Formula; System; Functional; Shortest distance from the molecule's C to an inhibitor's H [Å]; Height of the precursor's Ru above the undisturbed layer's top heavy atom [Å]; Net Bader charge of the adsorbed molecule [e]
bare (111) face of copper; "tricarbonyl(1,3-cyclohexadiene)ruthenium adsorbed on a full inhibitor layer of acetic acid (bound by AcOH → C2H3O2* + ½ H2; 6.7 per nm²), less one molecule per cell,, A = 1.48 nm² per cell"; r²SCAN+rVV10; 2.57; 2.8; 0.00